First-principles data

compound, space group, system, theory, remark, result
BaCaZnS3, "Cmcm, orthorhombic", "neutral vacant calcium site, 36-atom cell", DFT (PBEsol), "doubtful: the moment doesn't fit the electron count, so bands are partly filled on this k-mesh", total spin magnetic moment of the cell 0.897 Bohr magnetons; largest local spin magnetic moment μ_spin 0.082 Bohr magnetons
RbSbO2, "C2/c, monoclinic", "neutral vacant antimony site, 32-atom cell", r2SCAN+D4, -, total spin magnetic moment of the cell 1 Bohr magnetons; largest local spin magnetic moment μ_spin 0.207 Bohr magnetons
KLiSO4, "P63, hexagonal", "neutral vacant lithium site, 42-atom cell", SCAN+rVV10, -, total spin magnetic moment of the cell 1 Bohr magnetons; largest local spin magnetic moment μ_spin 0.092 Bohr magnetons
K2CdSn, "Cmcm, orthorhombic", "bismuth incorporated on the tin sublattice, 1 in 8", DFT (PBEsol), doubtful, total spin magnetic moment of the cell 0.250 Bohr magnetons; largest local spin magnetic moment μ_spin 0.013 Bohr magnetons
KCr3S5, "C2/m, monoclinic", "manganese incorporated on the chromium sublattice (site 1 of 4), 1 in 12", DFT (r2SCAN), not the ground state, total spin magnetic moment of the cell 37 Bohr magnetons; largest local spin magnetic moment μ_spin 3.866 Bohr magnetons
orthorhombic CaTiO3, "Pnma, orthorhombic", "cerium incorporated on the calcium sublattice, 1 in 8", DFT (r2SCAN), doubtful, total spin magnetic moment of the cell 0.445 Bohr magnetons; largest local spin magnetic moment μ_spin 0.663 Bohr magnetons
beta-K2SO4-type Ba2SiO4, -, "indium incorporated on the silicon sublattice, 1 in 4", r2SCAN+rVV10, -, total spin magnetic moment of the cell 1 Bohr magnetons; largest local spin magnetic moment μ_spin 0.422 Bohr magnetons
spinel GeCu2O4, I41/amd, "Se substituting for O, 1 in 16", DFT (r2SCAN), -, total spin magnetic moment of the cell 0.000 Bohr magnetons; largest local spin magnetic moment μ_spin 0.675 Bohr magnetons
Nb4Mn5Al, "P4/mmm, tetragonal", "neutral vacant manganese site (next to 6 Mn and 8 Nb), 40-atom cell", DFT (PBEsol), doubtful, total spin magnetic moment of the cell 5.058 Bohr magnetons
SnSSe, I212121, "As substituting for Se, 25% As", DFT (PBEsol), doubtful: it relaxed to a cell whose proportions differ from the given one's by over 8%, total spin magnetic moment of the cell 1 Bohr magnetons; largest local spin magnetic moment μ_spin 0.444 Bohr magnetons
MgCd2Zn4O7, "Cm, monoclinic", "neutral vacant cadmium site (site 2 of 2), 42-atom cell", BEEF-vdW, -, total spin magnetic moment of the cell 2 Bohr magnetons; largest local spin magnetic moment μ_spin 0.093 Bohr magnetons
GaAl2P3, P63mc, "neutral P vacancy (next to 3 Al and 1 Ga), 36-atom cell", MVS, "doubtful: the moment doesn't fit the electron count, so bands are partly filled on this k-mesh", total spin magnetic moment of the cell 1.116 Bohr magnetons; largest local spin magnetic moment μ_spin 0.138 Bohr magnetons